compound; space group; system; functional; remark; result
orthorhombic KEuPd5Cu5; Cmm2; (001) biaxial strain, ε = +0.75%; PET-OMat-S (machine-learned potential); -; volume per atom 17.6 Å³ per atom
VBN2; P-6m2; -; DFT-r2SCAN; not the ground state; "total DOS at the Fermi energy 0.319 states/eV per atom; ⟨v_F⟩ 2.769 10⁵ m/s; degree of spin polarisation around E_F 71.24 %; max. atomic spin moment m_s 1.073 μB"